Simulation summary

With DFT-PBEsol, we obtain for vacancy-assisted diffusion of substitutional indium on zirconium sites in rocksalt zirconium nitride (Fm-3m) (path: the lowest for long-range travel) (remark: a rival form or path lies close; not checked against measurements) an activation volume for migration (positive when the barrier increases with pressure) of 7.6 Å3, a biaxial strain sensitivity of the activation energy for migration, (001) plane, tension positive, signed minimum over orientations of -278 meV/%, a dE_m/dε for in-plane biaxial strain, (001) plane (ε > 0 in tension, max. over orientations) of -172 meV/%, a (∂E_m/∂ε)_min over orientations, uniaxial stress along [100], tension positive of -117 meV/% and a maximum strain derivative of the migration barrier over orientations, uniaxial stress along [100] (tensile strain positive) of -27 meV/%. With r2SCAN ΔSCF on r2SCAN+rVV10 geometries, we obtain for a C atom (in C6H17HfN2S; bonded to 2 H, N and C; one of 2 alike) of the adsorbed product of the step O-Hf(NEtMe)3* + H2S → O-Hf(NEtMe)2(SH)* + HNEtMe (earlier: Hf(NEtMe)4 binds at O-H and loses NEtMe as HNEtMe) on α-cristobalite SiO2(101) with 4.9 Q³ silanols/nm² (adsorbed at a surface density of 0.61 × 10¹⁴ per cm²) (remark: not checked against measurements; the product may have lower forms) a C 1s chemical shift referenced to the carbon atom bonded to 2 H, N and C in the free tetrakis(ethylmethylamido)hafnium molecule of -0.27 eV, an initial-state C 1s binding-energy shift with respect to C bonded to 2 H, N and C in the gas-phase Hf(NEtMe)4 molecule of 0.35 eV and a core-hole screening contribution to the C 1s BE shift, referenced to C bonded to 2 H, N and C in gaseous tetrakis(ethylmethylamino)hafnium of -0.62 eV. Calculations on the ZrCl3⁺ + NiPr2 + 2e⁻ channel in electron ionization of gas-phase ZrCl3(NiPr2) with r2SCAN-D4//ωB97X-D3(BJ) (remark: not checked against measurements) yield an E_th (thermochemical, 0 K) of 11.53 eV. Calculations on a self-supporting film (orientation (100), thickness 0.68 nm) of cubic HfN (hafnium nitride) (Fm-3m) (thickness of 3 atomic planes) with DFT-r2SCAN yield an optimized spacing between layers 1 and 2, counted from the top surface of 2.239 Å and an optimized spacing between layers 2 and 3, counted from the top surface of 2.239 Å. With r2SCAN on HSE06 geometries, we obtain for a chromium substitutional on germanium in rutile germanium dioxide (charge -1, spin 3/2, about D2h symmetry, nucleus: O with 3 Ge at 1.87 to 1.92 Å, 3.94 Å from the atom with the most spin, mean of 8 alike) an electric quadrupole interaction constant eQV_zz/h of O-17 of 7.82 MHz and a spin-up minus spin-down electron count in the atom's Voronoi cell of 0.001 electrons. Calculations on a complex of a phosphorus substitutional on carbon and a phosphorus substitutional on silicon in 4H-silicon carbide (P63mc) (4H polytype, charge +1, spin 1/2, on the hexagonal site of C and the quasi-cubic site of Si, about Cs symmetry, nucleus: Si with 4 C at 1.88 to 1.90 Å, 2.78 Å from the atom with the most spin) with DD-PBE0 on HSE06 geometries (remark: this charge is never the stable one; rough, as it's sensitive to the k-mesh; the isotropic part lacks core polarization) yield a ²⁹Si isotropic hf coupling (A_xx + A_yy + A_zz)/3 of -0.89 MHz and an A_dip(²⁹Si) (A∥ = A_iso + 2A_dip) of -1.38 MHz. Calculations on interstitial O near the a-Al2O3/a-In3GaZn2O8 interface (3.6 Å into the amorphous Al2O3 from interface 1, bonded to 1 Al + 1 In + 1 O at charge +1, bonded to 3 Al at charge -2) with DFT-HSE06 (remark: one site in one model) yield a net spin magnetic moment in charge state -2 of 0.00 Bohr magnetons, a d(O–Al), shortest bond of the O atom, q = -2 of 1.762 Å and a net atomic charge on the O atom from IAO population analysis, charge state -2 of -0.88 e. Calculations on an yttrium substitutional on aluminum in AlN (aluminum nitride) (spin-polarized, total moment 1 μB at charge state +1 and 0 μB at charge state 0) with DFT-r2SCAN (remark: one charge would lose its carrier to a band; such barriers missed their lab check, and real ones can be far lower) yield a classical hole capture barrier at charge 0 from the configuration coordinate diagram of 0.27 eV. Calculations on the SiH2I2/NiSi(111) adsorption system (Ni/Si-terminated, 2.6 PF3/nm² preadsorbed) (simulation cell of 1.16 nm² in the surface plane) with RPBE//rev-vdW-DF2 (remark: the same calculation in rev-vdW-DF2 missed its lab check on clean surfaces; it may split as it lands) yield a ΔE_ads (negative for stable adsorption) of 0.37 eV. Calculations on a palladium substitutional on zirconium in baddeleyite (zirconia) (charge +2, spin 1, about C1 symmetry, nucleus: O with 3 Zr at 2.06 to 2.14 Å, 4.75 Å from the atom with the most spin) with PBEsol on HSE06 geometries (remark: a lower, rearranged state exists; the sign means little, as η is near 1) yield an electric quadrupole interaction constant eQV_zz/h of O-17 of -1.01 MHz. With DFT-HSE06, we obtain for Al on La's site next to Y on La's site in hexagonal La2O3 (P-3m1) (charge -1, spin 1/2, about Cs symmetry, nucleus: La with 7 O at 2.34 to 2.74 Å, 3.98 Å from the atom with the most spin, mean of 2 alike) a spin-up minus spin-down electron count in the atom's Voronoi cell of 0.005 electrons, a N_d↑ − N_d↓ in the atom's PAW sphere of 0.003 electrons and a f-projected spin magnetization within the atom's PAW sphere of 0.002 electrons. Calculations on a near-interface V_Al in a pseudomorphic Al0.25Ga0.75N/GaN(0001) heterostructure (6.1-Å depth in Al0.25Ga0.75N relative to interface 2, where Al0.25Ga0.75N meets the (000-1) N-face of GaN, 4 bonds to N) with DFT-HSE06 (remark: one site in one model; the defect moves or rebonds away from this site; this method missed its lab check) yield a U_eff = E(q+1) + E(q−1) − 2E(q) at q = +3 of 0.90 eV.